Computed values

[r²SCAN+rVV10] Si(100)-p(2×2) (clean, buckled dimers), Al atom (bonded to H and 2 C, and to 3 Si of the surface) of intact adsorbed AlHMe2, 0.85 nm⁻² coverage (remark: at best metastable, as a reacted form is lower): r(Al-H) = 1.82 angstrom, smallest bond length d(Al–C) = 1.93 angstrom, distance from Al to its farthest bonded C neighbor = 2.18 angstrom, d_min(Al_ads–Si_surf) = 2.42 angstrom, maximum Al–Si bond distance to the substrate = 2.68 angstrom, Δz above the uppermost heavy atom of the adsorbate-free surface = 0.6 angstrom
[r²SCAN+rVV10] clean α-Al2O3(0001), surface Al atom (bonded to H and 3 O; 0.7 Å above the adsorbate-free surface's top heavy atom) beside reacted SiH2I2 (split into SiH (on O), H (on Al) and 2 × I (on Al)), 0.73 nm⁻² coverage (remark: other products may be lower): r(Al-H) = 1.58 angstrom, smallest bond length d(Al–O) = 1.73 angstrom, distance from Al to its farthest bonded O neighbor = 1.89 angstrom